Formula  Symmetry  experiment  Theory  Formation enthalpy [eV/atom]
TiZrSi2  Pmc21, orthorhombic  -  DFT-r2SCAN  -0.86
tetragonal tungsten silicide  -  formation enthalpy = -94.1 kJ/mol (298 K)  PET-MAD-S 1.6 (machine-learned potential)  -0.31
Hf2Ni3Si4  Cmce  -  DFT-PBEsol  -0.84
Nb4K2RbCsO12  I4/mmm, tetragonal  -  r2SCAN+rVV10  -2.74
Mo3W  Cmmm, orthorhombic  -  DFT-PBEsol  0.00
Sn3SiO8  C2/m, monoclinic  -  MACE-MPA-0+D3(BJ) (machine-learned potential)  -2.11
AlCu2ScO4  P-3m1, trigonal  -  SevenNet-0 (machine-learned potential)  -2.19
AlGa5P6  Cm, monoclinic  -  PET-MAD-S 1.6 (machine-learned potential)  -0.56